DFT results

* Al5 Ir6 Zn1 in P4/mmm: r2SCAN enthalpy of formation -0.9 eV per atom
* CuS2 in Pa-3: r2SCAN calculated bandgap energy 0.0 eV [measured: band gap = 0 eV (pyrite, a metal, no gap)]